Simulation summary

compound & case & functional & remark & Ga 1s BE shift (initial state only) vs. mean Ga BE of the defect-free film [eV] & defect-induced initial-state shift in the Ga 1s binding energy of the same atom [eV] \\
\hline
amorphous indium gallium zinc oxide with an atomic ratio of In:Ga:Zn = 2:1:3 & Ga atom (bonded to 4 O; to 5 O without the defect; 2.57 Å from the defect) at an O vacancy (charge +2; the missing O was bonded to 1 In, 1 Ga and 2 Zn; nearest metals Zn at 2.1 Å, Zn at 2.1 Å, In at 2.4 Å, Ga at 2.6 Å and In at 3.0 Å) & r²SCAN & not checked against measurements; a learned potential made the glass; without the cell's charged background, about 0.2 eV higher per unit of positive charge; with the core hole its sign may differ & -0.09 & -0.14 \\